Formula	Symmetry	System	Method	Remark	Result
GaAuK2	R3m, No. 160	-	r2SCAN+rVV10	-	shear modulus 3 GPa; Young's modulus 8 GPa
NiNbTe5	Cmcm, No. 63	-	r2SCAN+rVV10	-	volume 26.6 Å³ per atom
AlY3O6	Cmc21, No. 36	-	r2SCAN+rVV10	-	energy of formation -3.80 eV per atom
AlCo2Ge	Fm-3m, No. 225	-	r2SCAN	-	energy of the cheapest swap of two unlike atoms 0.09 eV
Ta2Ni2Mg2O9	P-3c1, No. 165	(01-12)-oriented surface	r2SCAN+U	-	surface energy 1.24 J/m²
Al31CuO48	R3, No. 146	-	r2SCAN	the magnetic order is undecided	largest atomic moment 1.04 μB; magnetisation 0.03 T; lead of parallel spins over the best other order 0.0 meV per magnetic atom
Hg2CdSeS2	Cmc21	-	r2SCAN	-	volume 26.9 Å³ per atom
AlMgSc3	Cmcm, No. 63	-	r2SCAN+rVV10	-	energy above competing phases 23 meV/atom; states at Fermi level 0.83 per eV per atom
RhFeCa3O6	R-3c, No. 167	-	HSE06	-	calculated band gap 2.81 eV
Ge5Te7	C2/m, No. 12	(100)-oriented surface	r2SCAN+rVV10	perhaps lowered by a distortion	surface energy 0.23 J/m²
Ni7CoSi8	P-1, No. 2	-	r2SCAN	-	spin polarisation of the current, negative for the minority spin 0.00 %; lowest plasma frequency of any direction 3.55 eV; highest plasma frequency of any direction 4.30 eV; resistivity times mean free path 18.6 10⁻¹⁶ Ω m²; resistivity times mean free path, along the best axis 16.6 10⁻¹⁶ Ω m²; resistivity times mean free path, along the worst axis 20.2 10⁻¹⁶ Ω m²
ScRbO2	R-3m, No. 166	-	HSE06	-	calculated band gap 4.93 eV
tavorite-type LiCrPO4F	-	(10-2)-oriented surface, on: anion	r2SCAN+U	-	adsorption energy of H on an anion -0.60 eV
KNa3Ga4Te6	C2/m	(131) surface	r2SCAN+rVV10	-	surface energy 0.37 J/m²
Nb3Cr3N	Fd-3m	-	r2SCAN+rVV10	-	net moment 0.10 μB per atom
Cd2KSb2	I4/mmm, No. 139	-	r2SCAN+rVV10	-	energy of formation -0.30 eV per atom